Calculated properties

PBEsol run on MoPt2-type Pt2V(010) surface (Immm, No. 71), t_film = 5.7 Å finished: mean NN distance = 2.638 Å, separation of the film's two opposite outermost atomic planes = 3.732 Å, shortest interatomic distance = 2.586 Å
PBE run on rhombohedral lanthanum oxyfluoride(11-20) surface, t_film = 4.0 Å finished: IP = 5.0 eV
r2SCAN run on AgBaAs(11-20) surface (P63/mmc, No. 194), t_film = 4.6 Å finished: mean NN distance = 2.778 Å, separation of the film's two opposite outermost atomic planes = 2.177 Å, shortest interatomic distance = 2.532 Å
PBEsol run on ordered Sc0.5Al0.25In0.25N (Pmm2, No. 25) finished: heat of formation = -1.2 eV per atom
PBE+D3(BJ) run on BiSb3Te6 (Cm, No. 8), freestanding sheet, 3 monolayers finished: CBM effective mass = 0.09 m_0
LDA run on zinc germanium nitride(11-20) surface (R3m, No. 160), t_film = 8.1 Å finished: IP = 5.8 eV
PBEsol run on RhZr2 (I4/mcm, No. 140), point defect Fe_Rh, 1/8 substitution finished: substitution energy E_sub = 1.3 eV
r2SCAN run on Al2Mo (Cmmm, No. 65) finished: N(E) within ~0.2 eV of E_F = 0.684 states/eV per atom